formula; space group; system; method; remark; result
GeBi2Te4; R-3m, No. 166; ultrathin sheet, 1 layer; r2SCAN+rVV10; -; electron affinity 4.11 eV
PbSe; Cmcm; sheet, 2 layers; WC; -; ionization potential 4.46 eV
CoNiB2; Amm2, No. 38; -; SevenNet-l3i5 (machine-learned potential); -; volume 7.9 Å³ per atom
Ni2AsBi; P-6m2, No. 187; (11-20) slab, 3.8 Å film; PBE+rVV10L; -; work function 4.08 eV
CsRbLiInCl6; F-43m; Ge substituting for In, 1 in 4; DFT-PBE; -; largest spin moment on one atom 0.327 μB
TiNbS4; P-1, No. 2; -; r2SCAN+rVV10; -; density of states within about 0.4 eV of the Fermi level 0.393 states/eV per atom
BaCuO2; Cmcm, No. 63; (001) slab, 6.0 Å film; DFT-PBEsol; -; surface energy 0.81 J/m²
Se3S; Im-3m, No. 229; -; PBEsol+D3(BJ); -; energy of formation 0.10 eV per atom
CdHg2Te3; P3m1; As substituting for Te (next to 1 Cd and 3 Hg), 1 in 12; PET-OMat-S (machine-learned potential); -; substitution energy 0.90 eV
C; Fd-3m, No. 227; (110) slab, 5.0 Å film, hydrogen-capped; BLYP; -; surface energy relative to the bulk and H2 molecules -0.908 J/m²
Ge2Si; Cmcm, No. 63; (001) slab, 13.1 Å film, hydrogen-capped; DFT-PBE; -; ionization potential 4.35 eV
SrCu2Ga; R-3m, No. 166; (11-20) slab, 6.3 Å film; DFT (r2SCAN); -; density of states within about 0.2 eV of the Fermi level 0.631 states/eV per atom
BiSbSTe2; R3m; -; PET-OMat-S (machine-learned potential); doubtful: it includes the strain energy of another functional's geometry; energy of formation -0.17 eV per atom
hcp Ru; P6_3/mmc, No. 194; neutral oxygen interstitial defect, 36-atom cell; DFT-PBE; -; density of states within about 0.4 eV of the Fermi level 0.850 states/eV per atom
Na3In2CoO6; C2/m, No. 12; (010) slab, 4.7 Å film; DFT (LDA); -; theoretical smallest direct gap 0.374 eV
ilmenite-type MgSnO3; -; lithium on the magnesium site, 1 in 8; PET-OMat-S (machine-learned potential); -; substitution energy 2.85 eV